First-principles data

According to DD-PBE0 + transition-state theory with r2SCAN prefactors, vacant O site in amorphous InGaZnO₄ (270 K/ps quench) (mean over samples) (remark: a learned potential made the glass; not checked against measurements) has an activation energy of the defect's diffusivity (charge +2, 100 to 400 °C) of 1.48 eV.